compound & symmetry & system & functional & remark & result \\
\hline
tetragonal Tl-2201 & - & +3% biaxial strain in (100), no Poisson relaxation & PBE & doubtful & density of states N(E) averaged over approximately EF ± 0.4 eV 0.109 states/eV per atom; strain energy 12.88 meV atom⁻¹ \\
tetragonal Al4Cu15 & P4/mmm & biaxially strained by +1.5% in the (001) plane & r2SCAN & - & density of states N(E) averaged over approximately EF ± 0.4 eV 0.294 states/eV per atom; strain energy 2.370 meV atom⁻¹; average in-plane normal stress (+ tensile, − compressive) 1.895 GPa \\
orthorhombic Sn4Cu4PdAu3 & Amm2 & -1.5% uniaxial strain parallel to [100] & PBEsol & - & density of states N(E) averaged over approximately EF ± 0.4 eV 0.297 states/eV per atom; uniaxial stress (tension positive) -2.162 GPa \\
monoclinic NbHfO4 & Pc & - & PBE & - & density of states N(E) averaged over approximately EF ± 0.4 eV 0.404 states/eV per atom \\
tetragonal Cd6S3Se2Te & P4/mmm & constrained to the Sn6S3Se2Te lattice & PBE & doubtful & density of states N(E) averaged over approximately EF ± 0.4 eV 0.230 states/eV per atom \\
Ti3TaO8 & Immm & - & PBE & doubtful & density of states N(E) averaged over approximately EF ± 0.4 eV 0.354 states/eV per atom; spin polarisation of the electronic states near the Fermi level 40.73 % \\
orthorhombic Ni2Hf3Si3 & Cmcm & - & r2SCAN & - & density of states N(E) averaged over approximately EF ± 0.4 eV 0.457 states/eV per atom \\
monoclinic NiCo3RuSi10 & Cm & +2% strain along [010], no Poisson relaxation & r2SCAN & - & density of states N(E) averaged over approximately EF ± 0.4 eV 0.337 states/eV per atom; strain energy 4.499 meV atom⁻¹; uniaxial stress (tension positive) 5.447 GPa \\
TaNbS4 & P-3m1 & - & PBE+D3(BJ) & - & density of states N(E) averaged over approximately EF ± 0.4 eV 0.470 states/eV per atom \\
tetragonal Ni5CoFe6 & P4/mmm & biaxially strained by +1% in the (001) plane & PBEsol & doubtful: the average over energy may be far from the value at the Fermi level itself, and can even change the other way & density of states N(E) averaged over approximately EF ± 0.4 eV 0.882 states/eV per atom \\
monoclinic Zr4As5P3 & Pm & - & revPBE & - & density of states N(E) averaged over approximately EF ± 0.4 eV 0.184 states/eV per atom \\
trigonal AlGa5N5P & P3m1 & +1.5% shear, axes [1-100] and [11-20] & PBEsol & - & density of states N(E) averaged over approximately EF ± 0.4 eV 0.051 states/eV per atom; strain energy 0.802 meV atom⁻¹; shearing stress (τ) 1.380 GPa \\
SrInSn & Pnma & - & PBE & - & density of states N(E) averaged over approximately EF ± 0.4 eV 0.386 states/eV per atom \\
HfMoSi4 & Cmme & on the lattice of WMoSi4 & PBEsol & doubtful & density of states N(E) averaged over approximately EF ± 0.4 eV 0.293 states/eV per atom \\
cubic FeMn4CuS8 & F-43m & - & PBEsol & - & density of states N(E) averaged over approximately EF ± 0.4 eV 0.658 states/eV per atom; spin polarisation of the electronic states near the Fermi level -5.36 %; largest on-site spin moment 2.398 Bohr magnetons \\
Hf2Ti2AlN3 & P-3m1 & at 8 GPa & PBEsol & - & density of states N(E) averaged over approximately EF ± 0.4 eV 0.274 states/eV per atom \\
monoclinic MoW3Se3Te5 & Pm & +1.6% uniaxial strain parallel to [010] & LDA & - & density of states N(E) averaged over approximately EF ± 0.4 eV 0.291 states/eV per atom \\
monoclinic Sn3Si5 & Cm & -1.2% uniaxial strain parallel to [100] & LAK & doubtful & density of states N(E) averaged over approximately EF ± 0.4 eV 0.070 states/eV per atom \\
orthorhombic ReMo2WSe8 & Pmm2 & biaxially strained by +1% in the (010) plane & GFN1-xTB (tight binding) & doubtful: it relaxed to a cell whose proportions differ from the given one's by over 8% & density of states N(E) averaged over approximately EF ± 0.4 eV 0.246 states/eV per atom; strain energy 1.451 meV atom⁻¹; average in-plane normal stress (+ tensile, − compressive) 1.373 GPa \\
tetragonal MoRe2O9 & P4/mmm & - & r2SCAN & - & density of states N(E) averaged over approximately EF ± 0.4 eV 0.169 states/eV per atom \\
orthorhombic Ni2CoW & Pmmm & - & PBEsol & not the ground state & density of states N(E) averaged over approximately EF ± 0.4 eV 1.186 states/eV per atom; largest on-site spin moment 0.765 Bohr magnetons \\
trigonal Al2Cr3Ti3C4 & P3m1 & constrained to the Ti3Nb3Al2C4 lattice & PBE & - & density of states N(E) averaged over approximately EF ± 0.4 eV 0.606 states/eV per atom; spin polarisation of the electronic states near the Fermi level 35.45 %; largest on-site spin moment 1.832 Bohr magnetons \\
trigonal In3Ag2Au3Pd4 & P-3m1 & - & LDA & - & density of states N(E) averaged over approximately EF ± 0.4 eV 0.344 states/eV per atom \\
hexagonal FeTa3S6 & P6322 & spins antiparallel between neighbouring (0001) planes & PBE & - & density of states N(E) averaged over approximately EF ± 0.4 eV 0.375 states/eV per atom; largest on-site spin moment 0.652 Bohr magnetons; energy relative to the ferromagnetically initialized state -12.42 meV per Fe atom \\